Calculated properties

FeRu$_2$Zr$_3$ (P4/mmm) by r²SCAN+SOC => local orbital moment on Fe for spin quantisation along the c axis 0.027 μB, orbital contribution to the Fe magnetic moment with spins oriented along the a axis 0.024 μB
CrNiPtV (Pmmm) by r²SCAN+SOC => orbital contribution to the Ni magnetic moment with spins oriented along the a axis 0.007 μB, local orbital moment on Cr for spin quantisation along the c axis -0.001 μB
D019 Co$_3$Pt by r²SCAN+SOC => local orbital moment on Co for spin quantisation along the c axis 0.076 μB, local orbital moment on Pt for spin quantisation along the c axis 0.085 μB, orbital contribution to the Co magnetic moment with spins oriented along the a axis 0.077 μB, orbital contribution to the Pt magnetic moment with spins oriented along the a axis 0.087 μB
ZrCoRhAl (F-43m) by r²SCAN+SOC => local orbital moment on Rh for spin quantisation along the c axis 0.014 μB
B$_4$MnMoV$_2$ (Pmm2) by r²SCAN+SOC => orbital contribution to the Mn magnetic moment with spins oriented along the a axis 0.016 μB, local orbital moment on Mn for spin quantisation along the c axis 0.010 μB
MnRu$_4$Ti$_5$ (P4/mmm) by r²SCAN+SOC => local orbital moment on Mn for spin quantisation along the c axis 0.015 μB, orbital contribution to the Mn magnetic moment with spins oriented along the a axis 0.017 μB
MnRh$_4$Ru (P4/mmm) by r²SCAN+SOC => local orbital moment on Mn for spin quantisation along the c axis 0.021 μB, orbital contribution to the Mn magnetic moment with spins oriented along the a axis 0.030 μB
MnS$_4$Ti (P2/m) by r²SCAN+SOC => Mn orbital moment for magnetization along the b axis 0.004 μB, m$_{orb}$(Mn) for M ∥ [1 0 0.12] 0.003 μB
ordered Cs$_{0.5}$Rb$_{0.5}$EuBi (P4mm) by r²SCAN+SOC => orbital contribution to the Eu magnetic moment with spins oriented along the a axis -0.049 μB
CrNb$_2$Pd$_9$ (P4/mmm) by r²SCAN+SOC => local orbital moment on Cr for spin quantisation along the c axis 0.006 μB, orbital contribution to the Cr magnetic moment with spins oriented along the a axis 0.003 μB
CoCuScSi$_2$ (I$\bar{4}$m2) by r²SCAN+SOC => local orbital moment on Sc for spin quantisation along the c axis 0.005 μB, orbital contribution to the Sc magnetic moment with spins oriented along the a axis 0.008 μB
HfFePdAl (F-43m) by r²SCAN+SOC => local orbital moment on Fe for spin quantisation along the c axis 0.040 μB, orbital contribution to the Fe magnetic moment with spins oriented along the a axis 0.033 μB